Calculations on PbAgRbF₆ (P312) with DD-r2SCANH+SOC yield a theoretical smallest direct gap of 6.190 eV.
With SCAN, we obtain for GaPS₂Se₂ (C2) (remark: doubtful: it includes the strain energy of another functional's geometry) a formation energy of -0.42 eV per atom.
Calculations on dimanganese arsenide (Mn₂As) (P4/nmm) (+3% uniaxial strain along [100]) with DFT-HSE06 yield a N(E) within ~0.2 eV of E_F of 0.193 states/eV per atom, a spin polarisation near the Fermi level of -17.50 %, a largest atomic spin magnetic moment of 4.454 Bohr magnetons, a strain energy of 5.133 meV/atom and a σ_uniaxial (tensile > 0) of 3.001 GPa. Measurements on unstrained Mn2As (Cu2Sb (C38) type, P4/nmm) find an ordered moment of 3.7 μB (for Mn, 298 K, A site, neutron diffraction).
Calculations on ordered Ta₀.₅Nb₀.₅Al₃ (P4/mmm) with PET-OMat-S (machine-learned potential) yield a cell volume per atom of 16.9 Å3/atom.
With r2SCAN+SOC, we obtain for V8Pd (I4/mmm) (at 3 GPa) a N(E) within ~0.2 eV of E_F of 0.986 states/eV per atom.
Calculations on burnt lime (CaO) (P6₃/mmc) with DFT-r2SCAN yield an elastic stiffness coefficient c33 of 315.9 GPa, an elastic stiffness coefficient c44 of 47.30 GPa, a VRH Poisson's ratio of 0.253, a polycrystalline P-wave velocity of 7.759 km/s, a v_t (polycrystal) of 4.465 km/s and a Debye temperature derived from elastic moduli of 614.4 K. When CaO (Fm-3m) is measured, the longitudinal speed of sound is 8.12 km/s (298 K), the transverse speed of sound is 4.92 km/s (298 K) and the Debye temperature is 671 K (300 K, from elastic constants). When CaO (rock salt, Fm-3m) is measured, the Poisson's ratio is 0.223 (273 K, Hill average of single-crystal constants, ultrasonic pulse).
With DFT-HSE06, we obtain for SnInPd (P4₂/mmc) a N(E) within ~0.2 eV of E_F of 0.282 states/eV per atom.
With DFT-r2SCAN, we obtain for Ga₄InP₂Sb₃ (R3m) (at 2 GPa) a cell volume per atom of 25.6 Å3/atom.
With DFT-r2SCAN, we obtain for CuIrLaCa (P3m1) an ab-plane electron-phonon resistivity at 300 K of 90.50 micro-ohm cm, a phonon-limited resistivity along the c axis at 300 K of 15.82 micro-ohm cm, an electron-phonon coupling constant λ of 0.451 and an electronic mean free path ℓ at 300 K of 5.344 nm.
Calculations on MgSi₄ (I4/m) with BLYP yield a formation energy of 0.54 eV per atom.
Calculations on AlZrC₂ (P4/mmm) with SevenNet-0 (machine-learned potential) yield a cell volume per atom of 12.0 Å3/atom.
With B3PW91, we obtain for In3BN3P (P3m1) a theoretical VBM–CBM gap of 0.36 eV.